Computed values

With MACE-MPA-0 (machine-learned potential), we obtain for a neutral C-on-Si antisite (site 1 of 2) in TaSiC2 (P3m1) (under +1.5% of biaxial strain in the (0001) plane (on the ordered crystal's own axes), 32-atom cell, from the pure elements) a defect formation enthalpy ΔH_f of 4.65 eV.